Simulation summary

crystal	space group	theory	result
tetragonal Y3Mo2N6	I4/mmm	r2SCAN	average net Bader charge per Y atom 2.02 e; average net Bader charge per Mo atom 1.91 e; average net Bader charge per N atom -1.65 e
tetragonal RuRh6Pd	P4/mmm	r2SCAN	Ru 4d electron count per atom (filled states) 7.1; occupied Ru 4d band centre relative to EF -3.19 eV; Rh 4d electron count per atom (filled states) 8.1; occupied Rh 4d band centre relative to EF -3.04 eV; Pd 4d electron count per atom (filled states) 9.2; occupied Pd 4d band centre relative to EF -3.41 eV
monoclinic K2Li2PdO4	C2/m	r²SCAN shifted to the HSE06 gap	direct absorption onset at α = 1 μm⁻¹ 2.88 eV; calculated absorption threshold measured from the band-gap energy 0.27 eV; direct absorption onset at α = 10 μm⁻¹ 3.64 eV; coefficient of direct absorption for 589 nm light 0.00 per μm; ideal solar cell efficiency for a 0.5 μm thick absorber with direct absorption only 5.1 %
rhombohedral InTiSe2	R-3m	r2SCAN	ratio of absorption cross-section to particle volume for a small sphere suspended in water at wavelengths of 400 to 700 nm 28 μm²/μm³; ratio of absorption cross-section to particle volume for a small sphere suspended in water at wavelengths of 700 to 1350 nm 5.4 μm²/μm³